Computed values

In (101)/Sr-terminated SrHfO₃ (010) (orthorhombic perovskite type) stack by r²SCAN+rVV10 (remark: this method failed a lab check: a work of adhesion's change between two substrates) -> separation work 0.700 J m-2, min(W_sep, 2γ_metal) 0.702 J m-2, wetting angle 69.0 degrees
I4/mmm K2HgO2(001) on C2221 Y3TaO7(010) by r²SCAN+rVV10 with HSE06 band edges -> VBM of the film relative to the substrate 0.376 eV, CBM of the film relative to the substrate -1.40 eV
2D heterostructure ZrSe₂/MoTeS by HSE06 with r²SCAN's spin-orbit shift -> calculated band gap Eg of the bottom layer 1.49 eV, calculated band gap Eg of the top layer 1.08 eV
cubic Al (110) on an orthorhombic PrScO₃ (100) substrate by r²SCAN+rVV10 with HSE06 band edges (remark: this method failed a lab check: a barrier's change between two metals on one substrate; 4f levels left out) -> n-type Schottky barrier 2.11 eV, p-type Schottky barrier 3.96 eV
rhombohedral Mo₃Te₄ (11-20)/tetragonal AlGaAs₂ (100) [zincblende (110)] by r²SCAN+rVV10 (remark: this method failed a lab check: work of separation) -> ideal work of separation (W_sep) 0.542 J m-2
hexagonal MnSb (10-10)/hexagonal Nb₃Se₄ (10-10) by r²SCAN+rVV10 -> ideal work of separation (W_sep) 1.00 J m-2, shortest distance across the interface 2.74 angstrom, work function of the film minus that of the substrate 1.08 eV
F-43m InSb(110) on Pm-3m SrTiO3(110), fit 2 by r²SCAN+rVV10 -> ideal work of separation (W_sep) 0.400 J m-2, shortest distance across the interface 2.04 angstrom, interfacial dipole -0.118 eV
rhombohedral PtCoO₂ (0001) on a tetragonal AgGaTe₂ (101) substrate, fit 2 by r²SCAN+rVV10 with HSE06 band edges (remark: this method failed a lab check: a barrier's change between two metals on one substrate) -> n-type Schottky barrier 0.848 eV, p-type Schottky barrier 0.211 eV
junction between AlSb and AlAs₁₋ₓSbₓ (x = 0.8125), pseudomorphic on GaSb(001) by HSE06 + SOC -> CBM of the second layer relative to the first layer -0.113 eV, VBM of the first layer relative to the second layer 0.0975 eV, calculated band gap Eg of the first layer 1.46 eV, calculated band gap Eg of the second layer 1.44 eV
tetragonal Ta₄N₅ (001)/orthorhombic TiP₂S₆ (110) by r²SCAN+rVV10 (remark: this method failed a lab check: work of separation) -> ideal work of separation (W_sep) 1.01 J m-2
rhombohedral TlErS₂ (0001)/orthorhombic BaTiO₃ (100) stack by r²SCAN+rVV10 with HSE06 band edges (remark: 4f levels left out) -> VBM of the film relative to the substrate 3.08 eV, CBM of the film relative to the substrate 1.38 eV
YCuAl (P-62m), (10-10) surface plane by r2SCAN -> workfunction 3.09 eV
Pm-3m VRh3(110) on I-4 BAsO4(100) by r²SCAN+rVV10 with HSE06 band edges (remark: this method failed a lab check: a barrier's change between two metals on one substrate) -> n-type Schottky barrier 1.59 eV, p-type Schottky barrier 5.16 eV
CuCdGaS₃ (Cm) by DD-r²SCANH with spin-orbit coupling -> calculated bandgap energy 1.52 eV
hexagonal CaIn₂P₂ (0001)/tetragonal TlInTe₂ (110) by r²SCAN+rVV10 -> ideal work of separation (W_sep) 0.705 J m-2, shortest distance across the interface 2.92 angstrom, interfacial dipole 0.471 eV
Pn-3m SiC2N4(110) on Fm-3m Li2S(110) by r²SCAN+rVV10 with HSE06 band edges -> VBM of the film relative to the substrate -0.928 eV, CBM of the film relative to the substrate 0.310 eV
MoY/amorphous Al₂O₃ by r²SCAN with HSE06 band edges (remark: a learned potential made the glass; doubtful) -> p-type Schottky barrier 4.92 eV
Zr₃AlN (Cmcm) by r2SCAN -> magnetization M 0.00 μ_B/atom
tetragonal Ba₂ZnN₂ (110)/tetragonal ZnSnP₂ (101) by r²SCAN+rVV10 -> ideal work of separation (W_sep) 1.45 J m-2, shortest distance across the interface 1.78 angstrom, interfacial dipole -2.72 eV
junction between AlP and ZnSe, pseudomorphic on GaAs₀.₅P₀.₅(110) by HSE06 + SOC (remark: this method failed a lab check: barrier for electrons) -> CBM of the second layer relative to the first layer 0.237 eV
cubic Cs₂SnCl₆ (100)/orthorhombic BiVO₄ (010) stack by r²SCAN+rVV10 with HSE06 band edges -> VBM of the film relative to the substrate 0.838 eV, CBM of the film relative to the substrate 1.21 eV
Hf₂ZrC₃ (P-3m1) by r2SCAN -> heat of formation -1.05 eV/atom
orthorhombic InGaN₂ (110) [wurtzite (10-10)]/orthorhombic BaGeO₃ (001) stack by r²SCAN+rVV10 with HSE06 band edges -> VBM of the film relative to the substrate 2.31 eV, CBM of the film relative to the substrate -1.60 eV
CuPt-ordered Ga₂AsP by r²SCAN+rVV10 -> compression modulus 82 GPa
CuZn(110) on N-ended TaN(10−12) (tungsten carbide structure) by r²SCAN+rVV10 -> separation work 1.74 J m-2, min(W_sep, 2γ_metal) 1.74 J m-2, wetting angle 85.6 degrees, interface distance d_int 1.49 angstrom
orthorhombic MgSiN₂ (100)/cubic CaS (100) by r²SCAN+rVV10 -> ideal work of separation (W_sep) 0.829 J m-2, shortest distance across the interface 2.42 angstrom, interfacial dipole 0.0409 eV
Cs₂GeO₂Se (Pbcm) by r²SCAN+rVV10 -> magnetization M 0.00 μ_B/atom
cubic SrZrO₃ (110)/tetragonal CuGaSe₂ (101) stack by r²SCAN+rVV10 with HSE06 band edges -> VBM of the film relative to the substrate -2.25 eV, CBM of the film relative to the substrate 1.23 eV
tetragonal SnO₂ (100)/cubic InSb (110) by r²SCAN+rVV10 -> ideal work of separation (W_sep) 0.944 J m-2, shortest distance across the interface 2.16 angstrom, interfacial dipole 1.44 eV
EuOsSi₂ (P2₁/m), (011) surface plane by r2SCAN -> surface energy per unit area 1.51 J m-2
Fm-3m Co2MnAl(110) on Fd-3m ZnCr2O4(110) by r²SCAN+rVV10 (remark: this method failed a lab check: work of separation) -> ideal work of separation (W_sep) 1.84 J m-2
Pnnm PtO2(110) on P21/c TaON(11-1) by r²SCAN+rVV10 -> ideal work of separation (W_sep) 2.85 J m-2, shortest distance across the interface 1.99 angstrom, interfacial dipole 0.933 eV